Formula & Space group & Functional & Remark & Energy of mixing from In4S2SeTe3 and Bi4S2SeTe3 in the Imm2 structure [meV/atom] \\
\hline
In3BiS2SeTe3 & Imm2 & MACE-MPA-0 (machine-learned potential) & doubtful: the cell and its end members may not have kept one structure & 4.185 \\